- SiH₃CH₃ on CoSi₂(111), Si-terminated, precovered with iPr-dad (0.7 nm⁻²), 1.49 nm² cell, iPr-dad: 1,4-diisopropyl-1,4-diazabutadiene: rev-vdW-DF2 r(C–H) within the adsorbate 1.10 angstrom, r(C–Si) within the adsorbate 1.88 angstrom, r(Si–H) within the adsorbate 1.50 angstrom
- CH₃OH adsorbed on the (111) face of iridium with an existing adlayer of 3.1 acac/nm², 1.61 nm² cell, acac: acetylacetonate: rev-vdW-DF2 (remark: the layer has a lower arrangement that the search missed; the search may have missed a lower arrangement of the layer) r(C–H) within the adsorbate 1.10 angstrom, r(C–O) within the adsorbate 1.43 angstrom, r(O–H) within the adsorbate 0.98 angstrom